Calculated properties

In experiments on Fe2ZnO4 (Fd-3m), the ordered moment is 4 μB (spinel, for Fe, extrapolated to 0 K). We ran r2SCAN+U on franklinite (Fe2ZnO4) and found that its spin moment of Fe is 4.01 μB and its spin moment of O is 0.28 μB.
We ran HSEsol on Rh2VSn intermetallic in No. 139 and found that its formation energy is -0.77 eV/atom.
In the lab, KNbO3 (Pm-3m) shows a = 4.02 Å (perovskite, cubic perovskite cell). When KNbO3 in Pm-3m is calculated with r2SCAN0, the lattice constant a is 3.966 Å.
When C14 Cr2Ti in No. 194 is calculated with AM05, the net magnetic moment is 0.00 μB/atom.